{"formula": "TaNb5C3", "sg": "Cm", "xc": "LAK", "remark": "doubtful: it includes the strain energy of another functional's geometry", "alloy formation enthalpy from the P-31m parent compounds Nb2C and Ta2C [meV per atom]": -0.620}